Simulation summary

Formula  Case  Method  Remark  Complex binding energy for (Al_{Hf}–F_{O})^•• formed from Al_{Hf}^• + F_{O}^• (positive = bound) [eV]
monoclinic HfO2  Al-F pair (Al_{Hf}–F_{O})  hybrid DFT (HSE06)  the host may rearrange around Al_Hf–F_O(+2); the host may rearrange around Al_Hf(+1)  -0.03